Computed values

When K₂LiLuAs₂ (space group Ibam) is calculated with r2SCAN+rVV10, the NN Lu–As separation is 2.74 Å, the NN Li–As separation is 2.80 Å and the NN K–As separation is 3.36 Å. When Sr2AgGa4Al3 (space group P-4m2) is calculated with DFT (r2SCAN), the NN Ga–Al separation is 2.56 Å, the NN Ag–Ga separation is 2.66 Å and the NN Sr–Al separation is 3.37 Å. We ran DFT (r2SCAN) on Ba6Rh2PdAu (space group R3) and found that its NN Ba–Rh separation is 3.01 Å, its NN Ba–Pd separation is 3.18 Å and its NN Ba–Au separation is 3.28 Å. When RbAuC₂ (space group P4/mmm) is calculated with DFT (r2SCAN), the nearest-neighbour spacing d(C–C) is 1.24 Å, the NN Au–C separation is 1.98 Å and the NN Rb–C separation is 3.24 Å. When Tl₂CeTmSe₄ (space group P2/m) is calculated with r2SCAN+rVV10, the NN Tm–Se separation is 2.84 Å, the NN Ce–Se separation is 2.95 Å and the NN Tl–Se separation is 3.25 Å. When Ni₈ZnSn₂ (space group Immm) is calculated with DFT (r2SCAN), the NN Ni–Zn separation is 2.44 Å, the nearest-neighbour spacing d(Ni–Ni) is 2.46 Å and the NN Ni–Sn separation is 2.55 Å. When HfNbN2 (space group Pbcm) is calculated with DFT (r2SCAN), the NN Nb–N separation is 2.20 Å and the NN Hf–N separation is 2.23 Å. We ran DFT (r2SCAN) on LaRh₂Ge (space group Cmcm) and found that its NN Rh–Ge separation is 2.45 Å and its NN La–Rh separation is 3.07 Å. When Mn₃Co₂RhAs₃ (space group Amm2) is calculated with DFT (r2SCAN), the NN Co–As separation is 2.32 Å, the NN Rh–As separation is 2.45 Å and the NN Mn–As separation is 2.48 Å. We ran DFT (r2SCAN) on SrLaAu (space group Cmcm) and found that its NN La–Au separation is 3.07 Å and its NN Sr–Au separation is 3.35 Å. We ran r2SCAN+rVV10 on Cs₂NaTlCl₄ (space group P2/m) and found that its NN Na–Cl separation is 2.92 Å, its NN Tl–Cl separation is 3.15 Å and its NN Cs–Cl separation is 3.33 Å. When Zr₅GeSb₃ (space group P6₃/mcm) is calculated with DFT (r2SCAN), the NN Zr–Ge separation is 2.72 Å, the nearest-neighbour spacing d(Zr–Zr) is 2.93 Å and the NN Zr–Sb separation is 2.96 Å. We ran DFT (r2SCAN) on Ca2ZnO3 (space group Immm) and found that its NN Zn–O separation is 2.20 Å and its NN Ca–O separation is 2.28 Å. We ran DFT (r2SCAN) on MgTiNi₂Sn₂ (space group R3m) and found that its NN Ni–Sn separation is 2.52 Å, its NN Ti–Ni separation is 2.55 Å and its NN Mg–Ni separation is 2.64 Å. When InPO₃ (space group P4̄2₁c) is calculated with r2SCAN+rVV10, the NN P–O separation is 1.49 Å and the NN In–O separation is 2.47 Å. We ran DFT (r2SCAN) on Pd₂PtGa₈ (space group C2/m) and found that its nearest-neighbour spacing d(Ga–Ga) is 2.47 Å, its NN Pt–Ga separation is 2.51 Å and its NN Pd–Ga separation is 2.61 Å. We ran r2SCAN+rVV10 on Rb₃PmHo₂Se₆ (space group C2/m) and found that its NN Ho–Se separation is 2.87 Å, its NN Pm–Se separation is 2.94 Å and its NN Rb–Se separation is 3.37 Å. When SrAlB₃O₆F₂ (space group P2₁/c) is calculated with DFT (r2SCAN), the NN B–O separation is 1.33 Å, the NN Al–F separation is 1.82 Å and the NN Sr–F separation is 2.44 Å. We ran r2SCAN+rVV10 on NH₄TlBr₃ (space group P1) and found that its NN N–H separation is 1.02 Å, its NN H–Br separation is 2.35 Å and its NN Tl–Br separation is 2.59 Å. When Sr₅CaAg₆ (space group Immm) is calculated with DFT (r2SCAN), the NN Ca–Ag separation is 3.23 Å and the NN Sr–Ag separation is 3.29 Å. We ran r2SCAN+U on Sr₄Y₂Cu₄Fe₂O₁₅ (space group Fmmm) and found that its NN Fe–O separation is 1.83 Å, its NN Cu–O separation is 1.92 Å, its NN Y–O separation is 2.33 Å and its NN Sr–O separation is 2.60 Å. When PuBrF₂ (space group Cmcm) is calculated with DFT (r2SCAN), the NN Pu–F separation is 2.41 Å and the NN Pu–Br separation is 3.00 Å. We ran DFT (r2SCAN) on Rb3Na2MgF9 (space group P-3m1) and found that its NN Mg–F separation is 1.97 Å, its NN Na–F separation is 2.21 Å and its NN Rb–F separation is 2.97 Å. When Al(TeO₃)F (space group P2₁/c) is calculated with DFT (r2SCAN), the NN Al–F separation is 1.85 Å, the NN Al–O separation is 1.86 Å and the NN Te–O separation is 1.87 Å. We ran DFT (r2SCAN) on weberite-type Pr₃NbO₇ and found that its NN Nb–O separation is 1.99 Å and its NN Pr–O separation is 2.32 Å. We ran DFT (r2SCAN) on CrIr2Zn2 (space group I4/mmm) and found that its nearest-neighbour spacing d(Zn–Zn) is 2.58 Å and its NN Cr–Ir separation is 2.60 Å. When LaZn₃P₃ (space group Pnma) is calculated with DFT (r2SCAN), the NN Zn–P separation is 2.37 Å and the NN La–P separation is 2.99 Å. When Ba₂Cu₂Sn (space group C2/c) is calculated with DFT (r2SCAN), the nearest-neighbour spacing d(Cu–Cu) is 2.54 Å, the NN Cu–Sn separation is 2.84 Å and the NN Ba–Cu separation is 3.29 Å. We ran r2SCAN+rVV10 on La₃As₂P (space group Immm) and found that its NN La–P separation is 3.04 Å and its NN La–As separation is 3.07 Å. We ran DFT (r2SCAN) on Na₂WTe₄O₁₂ (space group C2/c) and found that its NN W–O separation is 1.77 Å, its NN Te–O separation is 1.85 Å and its NN Na–O separation is 2.34 Å. When Ce₃Cr₂N₆ (space group I4/mmm) is calculated with DFT (r2SCAN), the NN Cr–N separation is 1.91 Å and the NN Ce–N separation is 2.26 Å. We ran DFT (r2SCAN) on Zr₃Se₄ (space group C2/m) and found that its NN Zr–Se separation is 2.68 Å.